Au2PSe4 (I-42m, #121) was studied in PBEsol, where its formation energy from the elements equals 0.1 eV atom⁻¹.